Calculated properties

Hexafluoroacetylacetone (enol) adsorbed on clean (0001) surface of ruthenium (supercell area 1.01 nm², p_gas = 10 Pa) was studied in transition-state theory on rev-vdW-DF2//r2SCAN+rVV10 (remark: this method missed its lab check on desorption), where its log10 θ_mol,eq (fractional, non-reactive) at 250 °C equals 0.0.
HfCl4 adsorbed on a full inhibitor layer of trimethoxy(propyl)silane (bound by Si(nPr)(OMe)3 + H* → SiC5H13O2* + CH4O; 2.8 per nm²), less one molecule per cell, on amorphous SiO2 with 4.1 OH per nm² (1.45 nm² cell, gas at 10 Pa) was studied in transition-state theory on rev-vdW-DF2//r2SCAN+rVV10 (remark: not checked against measurements; one patch of a glass that a learned potential made; the slab has a lower form; with estimated vibrations), where its log10 θ_mol,eq (fractional, non-reactive) at 250 °C equals -3.4.
Within transition-state theory on optB88-vdW//r2SCAN+rVV10, bis(cyclopentadienyl)dihydridomolybdenum adsorbed on a full inhibitor layer of bis(dimethylamino)dimethylsilane (bound by SiMe2(NMe2)2 + H* → SiC4H12N* + C2H7N; 1.8 per nm²) on non-crystalline Al2O3 with 7.2 surface OH groups per square nanometer (supercell area 1.11 nm², p_gas = 10 Pa) (remark: not checked against measurements; one patch of a glass that a learned potential made; the slab has a lower form; with estimated vibrations) is found to have a log10 θ_mol,eq (fractional, non-reactive) at 250 °C of -6.4.
Within transition-state theory on r2SCAN+rVV10, bis(cyclopentadienyl)dihydridomolybdenum adsorbed on a-Si3N4 slab terminated by NH2 (4.3 nm⁻²) and NH (4.3 nm⁻²) (supercell area 1.16 nm², p_gas = 10 Pa) (remark: not checked against measurements; one patch of a glass that a learned potential made; the slab has a lower form) is found to have a log10 θ_mol,eq (fractional, non-reactive) at 250 °C of -5.7.
Within transition-state theory on rev-vdW-DF2//r2SCAN+rVV10, tricarbonyl(trimethylenemethane)ruthenium adsorbed on a full inhibitor layer of butylphosphonic acid (bound by BuPO3H2 → PC4H10O3* + ½ H2; 5.9 per nm²) on clean (110) surface of molybdenum (supercell area 1.54 nm², p_gas = 10 Pa) (remark: not checked against measurements; with estimated vibrations) is found to have a log10 θ_mol,eq (fractional, non-reactive) at 250 °C of -11.9.
Tris(dimethylamino)(methyl)silane adsorbed on bare Cu(111) (0.88 nm² cell, gas at 10 Pa) was studied in transition-state theory on r2SCAN+rVV10, where its log10 θ_mol,eq (fractional, non-reactive) at 250 °C equals -7.3.
Within transition-state theory on r2SCAN+rVV10, trimethylaluminium adsorbed on a full inhibitor layer of aniline (bound by aniline → C6H6N* + ½ H2; 2.0 per nm²), less one molecule per cell, on clean (110) surface of tungsten (supercell area 1.48 nm², p_gas = 10 Pa) (remark: not checked against measurements; with estimated vibrations) is found to have a log10 θ_mol,eq (fractional, non-reactive) at 250 °C of 0.0.
Within transition-state theory on optB88-vdW//r2SCAN+rVV10, bis(cyclopentadienyl)dimethylhafnium adsorbed on non-crystalline HfO2 with 6.7 surface OH groups per square nanometer (supercell area 1.19 nm², p_gas = 10 Pa) (remark: not checked against measurements; one patch of a glass that a learned potential made) is found to have a log10 θ_mol,eq (fractional, non-reactive) at 250 °C of -1.9.
H2 adsorbed on Si(100)-(2×1), with one H on each dimer atom, carrying the product of Mo(CO)6 → Mo(CO)5* + CO (supercell area 1.18 nm², p_gas = 10 Pa) was studied in transition-state theory on ωB97M-V//r2SCAN+rVV10 (remark: not checked against measurements), where its log10 θ_mol,eq (fractional, non-reactive) at 250 °C equals -6.8.
Within transition-state theory on optB88-vdW//r2SCAN+rVV10, tricarbonyl(1,3-cyclohexadiene)ruthenium adsorbed on a full inhibitor layer of acetylacetone (enol) (bound by Hacac → C5H7O2* + ½ H2; 3.4 per nm²), less one molecule per cell, on clean (100) surface of TiN (supercell area 1.78 nm², p_gas = 10 Pa) (remark: not checked against measurements; its electronic state is in doubt; with estimated vibrations) is found to have a log10 θ_mol,eq (fractional, non-reactive) at 250 °C of -9.5.